an extra Mo atom in amorphous TeO2, charge 0, mean over cells' lowest sites by r2SCAN (remark: this method missed its lab check; a learned potential made the glass) -> shortest interatomic distance from Mo 1.75 Å
silver (Fm-3m), substitutional Mo (Ag site) at the 1/2⟨110⟩ dislocation of edge character, slip vector 1/2⟨110⟩ on (111), line sense along ⟨112⟩, one defect per 9.9 Å of dislocation length by PBEsol -> Mo nearest-neighbour distance in bulk 2.84 Å, Löwdin partial charge of Mo in bulk material -0.28 e, Hirshfeld magnetic moment of Mo in the bulk 1.04 Bohr magnetons